DFT results

According to DFT-r2SCAN, Er on Si's site in 4H-SiC in P63mc (4H polytype, quasi-cubic (k) Si site, charge +1, 2 unpaired electrons) (remark: rough, as its electronic state depends on the k-points; sensitive to a small gap between the defect's levels) has a minimum principal value of the onsite force-constant tensor Φ_ii of the erbium atom of 15.6 eV/Å², an on-site force constant of Er along the intermediate principal axis of 18.0 eV/Å² and a maximum principal value of the onsite force-constant tensor Φ_ii of the erbium atom of 20.2 eV/Å².